DFT results

Task: estimate the transition-state theory on rev-vdW-DF2//r²SCAN+rVV10 result for the reaction Ge2H6(g) → Ge2H5* + H* (dissociative adsorption) at the two atoms of one dimer (bare Si and bare Si) on clean Si(001)-2×1 (2.36 nm² cell) (remark: r2SCAN+rVV10 missed its lab check on barriers).
Answer: log10 r (r in s⁻¹ per free site), from the gas phase at 1 Torr and 400 °C 3.4, log10 r (r in s⁻¹ per free site), from the gas phase at 1 Torr and 600 °C 2.9, log10 r (r in s⁻¹ per free site), from the gas phase at 1 Torr and 800 °C 2.7, log10 r (r in s⁻¹ per free site), from the gas phase at 1 Torr and 1000 °C 2.5, common logarithm of the rate constant in s⁻¹ for the adsorbed reactant to cross the barrier at 400 °C 9.9 and common logarithm of the rate constant in s⁻¹ for the adsorbed reactant to cross the barrier at 600 °C 10.3

Q: What does transition-state theory on rev-vdW-DF2//r²SCAN+rVV10 give for the etch step (*O)2SiF2 + FNO(g) → (*O)SiF3 + *ONO (FNO breaking the Si-O back bond; once the site has reacted with 1 HF) on SiO<sub>2</sub>(101) (α-cristobalite, 4.9 F/nm²) (in-plane cell area of 1.63 nm²) (remark: r2SCAN+rVV10 missed its lab check on barriers; a lower path may exist)?
A: The log₁₀ of the barrier-crossing rate (s⁻¹ per free site) from the gas phase at 25 °C and 1 Torr is -6.3, the log₁₀ of the barrier-crossing rate (s⁻¹ per free site) from the gas phase at 250 °C and 1 Torr is -3.4, the log₁₀ of the barrier-crossing rate (s⁻¹ per free site) from the gas phase at 600 °C and 1 Torr is -1.6 and the log10 of the rate constant in s⁻¹ for passage from the adsorbed state through the TS at 25 °C is 2.2.